O_i in a-Ga-Zn-O (Ga:Zn = 1:1), peroxide site, bond lengths at q = 0: O–Zn 1.96 and 1.98 Å on one end, O–Ga 1.91 Å and O–Zn 2.17 Å on the other, E_F = E_C, μ_O = ½E(O₂) by HSE (remark: a learned potential made the glass; not checked against measurements, and a related check on crystals missed; one site in one model) => charged-state formation energy (q = 0) 0.94 eV, charged-state formation energy (q = -2) -1.67 eV
vacant O site near the interface of (001)-oriented monoclinic HfO₂ on amorphous SiO₂, 4.8 Å into the amorphous SiO2 from interface 1, at a site bonded to 2 Si, Fermi level at the VBM of monoclinic HfO2, against O2 molecules by HISS (remark: one site in one model; not checked against measurements) => ΔH_f (q = +2) 1.77 eV, ΔH_f (q = +1) 4.21 eV, ΔH_f (q = 0) 5.95 eV
Cl on O's site in amorphous InGaZnO4 of low density (5.53 g/cm³), at an O site originally bonded to Ga at 1.85 Å, Zn at 1.93 Å, In at 2.14 Å, Fermi level at the conduction band minimum, against ½Cl2 and ½O2 by r²SCAN (remark: a learned potential made the glass; not checked against measurements; one site in one model; includes a lasting rearrangement of the glass) => charged-state formation energy (q = +1) 0.62 eV
adsorbed CHCC on Ni/Si-terminated NiSi(111) by rev-vdW-DF2 (remark: this method missed its lab check) => formation energy w.r.t. CH₄(g) + H₂(g) 4.05 eV